Simulation summary

(100)-oriented tetragonal SrCu2SiS4 surface in I-42m, No. 121, 12.3 Å film by r2SCAN meta-GGA => E_surf 0.41 J m-2
(110)-oriented cubic intermetallic WCr surface in Pm-3m, No. 221, 4.2 Å film by HSE06 hybrid DFT (remark: doubtful: it includes the strain energy of another functional's geometry) => E_surf 3.75 J m-2
(110)-oriented cubic intermetallic NbCr surface in Pm-3m, No. 221, 10.8 Å film by rVV10 => E_surf 2.81 J m-2
(100)-oriented tetragonal yttrium niobium silicide YNbSi surface in P4/nmm, No. 129, 13.9 Å film by r2SCAN+SOC => E_surf 1.87 J m-2